Simulation summary

A complex of Sc incorporated on the Hf sublattice and the Cu interstitial in monoclinic HfO₂ (P2₁/c) (charge -1, spin 1/2, about C1 symmetry, nucleus: Cu with 3 O at 1.94 to 2.27 Å, 1 Sc at 2.58 Å and 3 Hf at 2.58 to 2.75 Å, part of the defect and with the most spin) was studied in HSE06 hybrid DFT (remark: this charge is never the stable one), where its integrated spin magnetization in the atom's Voronoi volume equals 0.260 electrons, its s-orbital spin population in the atom's PAW sphere equals 0.073 electrons, its spin-up minus spin-down p occupation in the atom's PAW sphere equals 0.034 electrons and its d contribution to the site's PAW-sphere spin magnetisation equals 0.007 electrons.
Within r2SCAN+rVV10, H at the Cu(111)/h-BN interface (coherent, 2 BN layers) (one solute atom per 0.66 nm², matched at 1:1 surface cells, rotated by 0°, BN strained by 0.7% and 0.7%) (remark: not checked against measurements; an idealized interface, with no sites tried inside the BN; may not be fully relaxed) is found to have a free-surface segregation energy (interstitial, bulk Cu reference, solute on the Cu fracture face, negative = binding) of -0.77 eV.
The reaction O-SiMe(NMe2)2* + NH3 → O-SiMe(NH2)(NMe2)* + HNMe2 (co-reactant's ligand exchange; following O-H* + SiMe(NMe2)3 → O-SiMe(NMe2)2* + HNMe2; the grafted Si is bonded to one O of the surface) on α-cristobalite SiO₂(101) slab with 4.9 single Si–OH groups per square nanometer of surface (1.63 nm² cell) was studied in r2SCAN+rVV10 (remark: this method missed its lab check on barriers; a higher saddle may lie on the way; a lower path may exist), where its E_a (from the adsorbed state) equals 1.58 eV, its energy of the transition state with respect to the infinitely separated reactants equals 0.91 eV and its E(TS) − E(adsorbed products) equals 1.33 eV.
Within B3LYP-D4/C-PCM, the third transition state in the aqueous cleavage of the Si-C bond of SiF3-CH=CH2 (a cluster model of a low-k film, as made or after a plasma) by OH⁻ (3 further explicit waters, etchant at 1 mol/L, associative path; at this point: Si-C breaks and H transfer) is found to have a Si–C distance to the leaving group of 2.176 Å and an imaginary frequency (absolute value) of 1389 cm⁻¹.